Calculated properties

At the r²SCAN level, La$_2$AuAs$_2$O [#12] shows a nearest-neighbour As–As distance of 2.43 Å, a closest La–O contact distance of 2.43 Å and a closest Au–As contact distance of 2.52 Å.

At the r²SCAN level, PdTcF6 [R-3] shows a closest Tc–F contact distance of 1.94 Å and a closest Pd–F contact distance of 2.17 Å.

At the r²SCAN level, MnPdS$_2$ [#166] shows a closest Pd–S contact distance of 2.27 Å and a closest Mn–S contact distance of 2.36 Å.

At the r²SCAN level, TaCrP [#129] shows a closest Cr–P contact distance of 2.40 Å and a closest Ta–P contact distance of 2.58 Å.

At the r²SCAN level, CaPu$_2$B$_{10}$O$_{19}$ [#5] shows a closest B–O contact distance of 1.34 Å, a closest Pu–O contact distance of 2.23 Å and a closest Ca–O contact distance of 2.33 Å.

At the r²SCAN level, Y$_3$Mg$_3$PtCuGa [#174] shows a closest Mg–Cu contact distance of 2.69 Å, a closest Mg–Ga contact distance of 2.91 Å, a closest Mg–Pt contact distance of 2.94 Å and a closest Y–Pt contact distance of 2.95 Å.

According to r²SCAN+rVV10, CuC$_3$H$_6$S$_3$I [#2] has a closest C–H contact distance of 1.09 Å, a closest C–S contact distance of 1.67 Å, a closest Cu–S contact distance of 2.21 Å and a closest Cu–I contact distance of 2.61 Å.

At the r²SCAN level, RbAlP$_2$O$_7$ [#2] shows a closest P–O contact distance of 1.50 Å, a closest Al–O contact distance of 1.88 Å and a closest Rb–O contact distance of 2.83 Å.

According to r²SCAN+rVV10, MnTa$_2$Se$_5$ [#63] has a closest Mn–Se contact distance of 2.38 Å and a closest Ta–Se contact distance of 2.55 Å.

According to r²SCAN, Y$_2$Au$_8$Ga [#71] has a closest Au–Ga contact distance of 2.51 Å, a nearest-neighbour Au–Au distance of 2.77 Å and a closest Y–Au contact distance of 2.95 Å.

At the r²SCAN level, Fe2PtAu [P4/mmm] shows a closest Fe–Pt contact distance of 2.67 Å and a nearest-neighbour Au–Au distance of 2.75 Å.

At the r²SCAN+rVV10 level, SrLa2P [R3m] shows a closest La–P contact distance of 2.92 Å and a nearest-neighbour Sr–Sr distance of 4.16 Å.